hybrid DFT (HSE06) gives triclinic In₂TlCsICl₃ (P1, No. 1) (P1-type order, 45% pairs of dissimilar atoms) an energy relative to the Pm order of -14.87 meV/atom.
PET-MAD-S 1.6+D3(BJ) (machine-learned potential) gives face-centered cubic Rn a volume of 66.5 Å³/atom.